First-principles data

Task: estimate the DFT-PBEsol result for a random distribution of Si on the Mo sublattice of cubic Mo in Im-3m, no. 229 (concentration of 6.0 per 100 host sites).
Answer: typical d_NN(Si–Si) 3.28 angstrom, typical nearest-neighbor distance from Si to Mo 2.67 angstrom and typical d_NN(Mo–Mo) 2.67 angstrom

Q: What does DFT-PBEsol give for a random distribution of Si on the Hf sublattice of cubic HfN in Fm-3m, no. 225 (2.9 defects per 100 lattice sites, i.e. 6% of the Hf sublattice)?
A: The typical d_NN(Si–Si) is 4.82 angstrom, the typical nearest-neighbor distance from Si to Hf is 3.09 angstrom, the typical nearest-neighbor distance from Si to N is 1.92 angstrom, the typical d_NN(Hf–Hf) is 3.14 angstrom, the typical nearest-neighbor distance from Hf to N is 2.22 angstrom and the typical d_NN(N–N) is 3.14 angstrom.